Calculated properties

Formula  Case  Functional  Remark  Result
a vacancy of Se beside a vacancy of Se across the layer in free-standing monolayer SnSe (puckered)  -  HSE06 hybrid DFT  one charge is never the lowest in HSE06 (negative U); such values missed their lab check  (1+/0) CTL above the VBM 0.39 eV; (1+/0) CTL below the CBM 1.21 eV; position of the +1/0 defect transition level relative to E_vac -4.38 eV
Si–N bond cleavage in Si(NH2)2F-NHSiH3 (a silicon nitride cluster model) by OH⁻ with N(CH3)4⁺ in aqueous solution  3 further explicit waters, etchant at 1 mol/L, its parts already together, associative path  B3LYP-D4/C-PCM  this method missed its lab check; probably overstates the barrier, as another protonated group would leave first; ωB97M-V's Si-N barriers are far below those from measured etch rates  Gibbs free energy increase at 25 °C between the two points that define the ωB97M-V barrier 55.7 kJ/mol
dissociation of gas-phase SiCl2(OH)2⁺ into SiCl(OH)2⁺ and Cl  -  ωB97M-V//ωB97X-D3(BJ)  not checked against measurements  ΔE_diss(0 K) 1.03 eV
amorphous HfO2 film surface with an areal OH density of 6.7/nm²  reaction O-H* + Hf(OtBu)4 → O-Hf(OtBu)3* + tBuOH (Hf(OtBu)4 = tetrakis(tert-butoxo)hafnium) at a full inhibitor layer of aniline (bound by aniline + OH* → C6H6N* + H2O; 4.2 per nm²), 1.19 nm² cell, gas at 10 Pa  transition-state theory on rev-vdW-DF2//r2SCAN+rVV10  not checked against measurements; a surface atom is drawn up, over an unknown barrier; an unconfirmed saddle; crowded by its periodic images; one patch of a glass that a learned potential made; the separated products may be too high; with estimated vibrations  log10 of the site-normalized net reaction rate in s⁻¹ at 150 °C, with competing channels neglected -26.8; log10 of the site-normalized net reaction rate in s⁻¹ at 250 °C, with competing channels neglected -23.2; log10 of the site-normalized net reaction rate in s⁻¹ at 350 °C, with competing channels neglected -20.8
gas-phase reaction Se(OMe)2 → SeH(OMe) + HCHO  -  ωB97M(2)//PBE0-D3(BJ)  not checked against measurements  enthalpy of activation at 298 K (one step) 199.7 kJ/mol
HfO2/SiO2/Si(001) stack with Al doping in the dielectric  O atom (bonded to 2 Si at 1.60 to 1.67 Å with an angle of 137°; 1.6 Å from the defect's centre; 0.2 Å into the Si from the Si/SiO2 interface at the channel's upper face) at a Si dangling bond (backed by two Si and one O) (charge +1; 1.0 Å into the Si from the Si/SiO2 interface at the channel's upper face) in a stack  HSE06 hybrid DFT  one small model of the interface  ground-state intrinsic atomic orbital charge q_IAO of O -0.86 e
reaction CH3C(CH2)CHC(CH3)CH2O* → dmpd* + O* on Ru(0001)  dmpd: 2,4-dimethylpentadienyl  harmonic transition-state theory on rev-vdW-DF2  this method missed its lab check on barriers  log10(k_f/s⁻¹) at 200 °C 6.6; log10(k_f/s⁻¹) at 300 °C 7.9; log10(k_f/s⁻¹) at 400 °C 8.8; log10 of the site-normalized backward rate constant in s⁻¹ at unit coverages, 300 °C -3.4
In2O3 (amorphous)  O atom (bonded to 3 In; 3.22 Å from the defect) at interstitial H (charge +1; as a hydroxyl; nearest metals In at 2.5 Å, In at 2.6 Å, In at 2.9 Å, In at 3.1 Å and In at 3.3 Å)  LAK on r2SCAN geometries  such values missed their lab check; a learned potential made the glass; the structure isn't a minimum in HSE06  ¹⁷O QCC (C_Q) 4.69 MHz
fluorinated β-Ga2O3(010), with 2.9 terminal F and 8.7 bridging F per nm²  etch step *GaF3 + HF(g) → *GaF3-F + H (on 1 O) (HF splitting its H-F bond), 1.37 nm² cell  r2SCAN+rVV10  the surface is metastable, as it has a lower form  d(Ga–F) of the new bond in the product 1.75 Å
gas-phase electron-impact dissociative ionization CdBr2 + e⁻ → Br⁺ + CdBr + 2e⁻  -  r2SCAN-D4//ωB97X-D3(BJ)  not checked against measurements  reaction threshold energy from thermochemistry at 0 K 15.22 eV
interstitial Ga in amorphous Si3N4  charge 0, mean over cells' lowest sites  r2SCAN meta-GGA  this method missed its lab check; a learned potential made the glass; the guest binds to a flaw of the glass in some cells; charge or spin leaves the guest in some cells  nearest-neighbor distance of Ga 2.02 Å
gas-phase ion-pair formation e⁻ + GeCl2(NEt2) → GeCl(NEt2)⁺ + Cl⁻ + e⁻  -  PBE0-D3(BJ)//ωB97X-D3(BJ)  not checked against measurements  reaction threshold energy from thermochemistry at 0 K 6.58 eV